formula, system, theory, Y effective coordination number, average length of bonds to Y [Å], Hf effective coordination number, average length of bonds to Hf [Å], V effective coordination number, average length of bonds to V [Å]
monoclinic (P21/c) HfO2 with Y on 6.25% of the cation sites and V on 6.25% of the cation sites, "stress-free, one quasi-random Hf28Y2V2O64 cell", r2SCAN+rVV10, 6.6, 2.246, 6.6, 2.120, 4.4, 1.828